{"compound": "a regular Si-O bond near the interface of nitrided SiO2 on 4H-SiC(11-20)", "system": "0.7 Å into the amorphous SiO2 from interface 1, total charge 0, reaction: Si-O + H2O → Si-OH + H-O", "method": "HSE06 + transition-state theory with a kT/h prefactor", "remark": "one path at one site in one model; may include a change elsewhere in the stack; not checked against measurements", "log₁₀ of the forward reaction rate (s⁻¹) including zero-point energy at 125 °C": -1.5, "log₁₀ of the forward reaction rate (s⁻¹) including zero-point energy at 400 °C": 4.6, "log10 k_−1 (k_−1 in s⁻¹, reverse step, ZPE-corrected) at 125 °C": 11.0, "log10 k_−1 (k_−1 in s⁻¹, reverse step, ZPE-corrected) at 400 °C": 12.0}
{"compound": "Si dangling bond with mixed Ge/O/Si backbonding near the interface of a HfO2/SiO2 stack on Si0.75Ge0.25(001) pseudomorphic to Si", "system": "0.6 Å into the Si0.75Ge0.25 from interface 1, the upper (001) face of Si0.75Ge0.25 against SiO2, total charge 0, reaction: Si• + H2 → Si-H + H", "method": "LC-ωPBE + transition-state theory with a kT/h prefactor", "remark": "one path at one site in one model; the released atom ends up bonded, not free; the same calculation in HSE06 missed its lab check", "log₁₀ of the forward reaction rate (s⁻¹) including zero-point energy at 125 °C": -0.3, "log₁₀ of the forward reaction rate (s⁻¹) including zero-point energy at 400 °C": 5.3, "log10 k_−1 (k_−1 in s⁻¹, reverse step, ZPE-corrected) at 125 °C": 0.6, "log10 k_−1 (k_−1 in s⁻¹, reverse step, ZPE-corrected) at 400 °C": 5.9}
{"compound": "Si3≡Si• dangling bond near the SiO2/Si(001) interface, model 3", "system": "0.8 Å into the Si from interface 2, total charge +1, reaction: Si-H + H in a bond of the channel → bare Si + H2", "method": "HISS + transition-state theory with a kT/h prefactor", "remark": "one path at one site in one model; the H2 is bound to the site; the reactants have a lower arrangement; the same calculation in HSE06 missed its lab check", "log₁₀ of the forward reaction rate (s⁻¹) including zero-point energy at 125 °C": 1.2, "log₁₀ of the forward reaction rate (s⁻¹) including zero-point energy at 400 °C": 6.2}
{"compound": "Ga dangling bond back-bonded to three N atoms near the interface of Si3N4 on the polar faces of GaN", "system": "0.6 Å into the GaN from interface 1, the Ga face, (0001), of GaN against Si3N4, total charge 0, reaction: among the atoms of Ga-H + HF, a step that breaks Ga-H, Ga-F, Si-F and N-H and forms Ga-F and H-H", "method": "HSE06 + transition-state theory with a kT/h prefactor", "remark": "one path at one site in one model; a more direct path may be much lower; not checked against measurements", "log₁₀ of the forward reaction rate (s⁻¹) including zero-point energy at 125 °C": -5.5, "log₁₀ of the forward reaction rate (s⁻¹) including zero-point energy at 400 °C": 2.2, "log10 k_−1 (k_−1 in s⁻¹, reverse step, ZPE-corrected) at 125 °C": 0.6, "log10 k_−1 (k_−1 in s⁻¹, reverse step, ZPE-corrected) at 400 °C": 5.8}